Within PBEsol, Al₂NiSc (Cmcm) is found to have a smallest principal value of the phonon-limited resistivity tensor at 300 K of 12.65 micro-ohm cm, an electrical resistivity anisotropy ratio (max/min) of 2.14, a Ziman resistivity ρ_e-ph at T = 77 K of 2.08 micro-ohm cm, a temperature coefficient of the phonon-limited resistivity at 300 K of 0.39 % per K, a Drude relaxation time at 300 K of 17.1 fs and an unscreened plasma energy ħω_p calculated with the PBEsol functional of 3.92 eV. Within r2SCAN, CaSnZn (P6₃mc) is found to have a smallest principal value of the phonon-limited resistivity tensor at 300 K of 31.98 micro-ohm cm, an electrical resistivity anisotropy ratio (max/min) of 1.92, a phonon-limited resistivity at 77 K from the Ziman formula (r2SCAN) of 6.79 micro-ohm cm, a phonon-limited (1/ρ)(dρ/dT) at T = 300 K from r2SCAN of 0.354 % per K, a r2SCAN Drude scattering time τ at 300 K of 47.4 fs and a Drude plasma frequency calculated with r2SCAN of 1.65 eV.